[r²SCAN] Mn4NiSb5 (P-6m2): cell volume per atom = 20.7 Å3/atom
[r²SCAN] Cs2KP (Pmmn): high-frequency dielectric constant ε_∞ (r2SCAN) = 6.82
[PBE] Ca2AuAs (Fm-3m): calculated density = 6.08 g/cm^3, formation energy ΔE_cp relative to the most competing phases = 23 meV atom⁻¹, crystal binding energy relative to isolated atoms = 3.44 eV/atom
[r²SCAN] LiCuGe (Pnma), non-spin-polarized: enthalpy of formation = -0.20 eV/atom
[r²SCAN] Cs2KSi2O3(OH)5 (Cm): enthalpy of formation = -1.97 eV/atom
[r2SCAN+rVV10] Pd2HgSb2 (P3m1), no spin: calculated density = 10.05 g/cm^3, crystal binding energy relative to isolated atoms = 3.35 eV/atom, total density of states (TDOS) at E_F = 0.448 per eV per atom
[r2SCAN+rVV10] (PH3S)(PH3Se) (P-1): cell volume per atom = 15.0 Å3/atom
[r2SCAN+U] MgFe3O6 (R3): calculated density = 4.74 g/cm^3, formation energy ΔE_cp relative to the most competing phases = 68 meV atom⁻¹, total density of states (TDOS) at E_F = 0.36 per eV per atom